First-principles data

Within r2SCAN+rVV10, an unsupported (111) nanosheet comprising 5 cationic layers of m-Hf0.5Zr0.5O2 (P21/c) (ordered in alternate Hf and Zr planes, 2×1 simulation cell, zero adsorbate coverage) (remark: not checked against measurements) is found to have a surface energy σ (mean of both faces) of 1.64 J m⁻², an energy difference E − Em (m: bulk monoclinic P21/c phase) of 502.5 meV per cation and an abs(E_vac(top face) − E_vac(bottom face)) of 0.01 eV.

Within r2SCAN+rVV10, a free-standing (101) film of 5 cation layers cut from tetragonal (P42/nmc) ZrO2 (indexed on a 3.6 × 3.6 × 5.2 Å cell, at +1.5% biaxial strain, bare) (remark: not checked against measurements; it may have no barrier to the lower form; only metastable) is found to have a surface energy σ (mean of both faces, relative to the equally strained crystal) of 1.54 J m⁻², a relative energy (unstrained monoclinic P21/c bulk taken as zero) of 520.8 meV per cation, an excess energy over the most stable geometry identified for the same slab of 4 meV per cation and an abs(E_vac(top face) − E_vac(bottom face)) of 0.01 eV.

a free-standing (111) film of 6 cation layers cut from cubic (fluorite, Fm-3m) CeO2 (bare) was studied in LDA on r2SCAN+rVV10 geometries (remark: not checked against measurements), where its surface energy σ (mean of both faces) equals 1.02 J m⁻², its energy relative to the bulk cubic (fluorite, Fm-3m) phase equals 270.4 meV per cation and its abs(E_vac(top face) − E_vac(bottom face)) equals 0.00 eV.

an unsupported (001) nanosheet comprising 8 cationic layers of m-HfO2 (P21/c) (2 O replaced by 2 F apiece on each surface per 26 Å² cell) was studied in PBEsol on r2SCAN+rVV10 geometries (remark: not checked against measurements), where its surface energy σ (mean of both faces, relative to the crystal and free HF and H2O at 0 K) equals -0.90 J m⁻², its formation energy relative to bulk monoclinic P21/c and gas-phase HF and H2O at 0 K equals -184.3 meV per cation, its E_sub per substitution of 2 F for one O on the pristine slab, using HF and producing H2O (negative when energetically favoured) equals -2.137 eV and its abs(E_vac(top face) − E_vac(bottom face)) equals 0.00 eV.

Within PBEsol on r2SCAN+rVV10 geometries, a free-standing (101) film of 3 cation layers cut from anatase (I41/amd) TiO2 (bare) (remark: not checked against measurements) is found to have a surface energy σ (mean of both faces) of 0.56 J m⁻² and an abs(E_vac(top face) − E_vac(bottom face)) of 0.00 eV.

Within LDA on r2SCAN+rVV10 geometries, an unsupported 6-cation-layer slab model of the rutile (P42/mnm) GeO2 (101) surface (biaxial strain ε = +2%, bare surfaces) (remark: not checked against measurements) is found to have a surface energy σ (mean of both faces, relative to the equally strained crystal) of 1.70 J m⁻², an energy relative to the bulk rutile (P42/mnm) phase without strain of 468.0 meV per cation, an energy of the equally strained crystal that it was cut from relative to the bulk rutile (P42/mnm) phase without strain of 40.8 meV per cation and an abs(E_vac(top face) − E_vac(bottom face)) of 0.00 eV.

Within optB88-vdW//rev-vdW-DF2, the (001) surface of Pt2Si (I4/mmm) (outer planes as cut: Si/Pt2/Si/Pt2 at depths of 0.0/1.5/3.0/4.5 Å, axes: 4.0 × 4.0 × 6.0 Å) (remark: not checked against measurements) is found to have a surface energy σ (at mid-range chemical potentials) of 1.67 J m⁻².

The (201) facet of CuAl (C2/m) (outer planes as cut: AlCu/Al/Cu2/Cu at depths of 0.0/0.1/0.7/0.8 Å, axes: 12.1 × 4.1 × 6.9 Å) was studied in optB88-vdW//rev-vdW-DF2 (remark: not checked against measurements), where its surface energy σ (at mid-range chemical potentials) equals 1.34 J m⁻².